At the LAK level, a chlorine-on-sulfur substitution in MgZn3S4 (space group P-43m) (site fraction 1/16) (remark: doubtful: it includes the strain energy of another functional's geometry) shows a substitution energy of 1.94 eV.
According to AM05, a manganese-on-iridium substitution in NaPbIrH6 (space group F-43m) (site fraction 1/4) has a substitution energy of 2.51 eV.
At the N12 level, Bi substituting for Si in ZrSiO4 (space group I41/amd) (1 in 8) shows a substitution energy of 9.18 eV.
According to PET-OMAD-S (machine-learned potential), a sodium-on-potassium substitution in K2HfH6 (space group P-62m) (site fraction 1/12) has a substitution energy of 0.28 eV.
At the PET-OMAD-S (machine-learned potential) level, a hafnium-on-niobium substitution (site 3 of 3) in Nb5V (space group C2/m) (site fraction 1/20) shows a substitution energy of 0.28 eV.
At the PET-OMat-S (machine-learned potential) level, a tin-on-indium substitution in LaPd6In (space group P4/mmm) (site fraction 1/4) shows a substitution energy of -0.26 eV.
According to r2SCAN+rVV10, a manganese-on-titanium substitution in TiTa2Nb5C4 (space group P3m1) (site fraction 1/4) (remark: doubtful: it includes the strain energy of another functional's geometry) has a substitution energy of 1.22 eV.
At the r2SCAN+D3(BJ) level, a potassium-on-strontium substitution in SrBi2O4 (space group C2/m) (site fraction 1/4) shows a substitution energy of 5.03 eV.
According to GGA-PBEsol, P substituting for As in SC16 GaAs (space group Pa-3) (1 in 16) has a substitution energy of -0.10 eV.
At the GGA-PBEsol level, a bismuth-on-ruthenium substitution in CsCl-type RuAl (site fraction 1/16) shows a substitution energy of 2.53 eV.
According to WC, a phosphorus-on-oxygen substitution in Cu6ZnO8 (space group I4/mmm) (site fraction 1/16) (remark: doubtful: it includes the strain energy of another functional's geometry) has a substitution energy of 2.55 eV.
At the GGA-PBEsol level, Li substituting for Au in PtPd2Au (space group C2/m) (1 in 9) shows a substitution energy of -1.29 eV.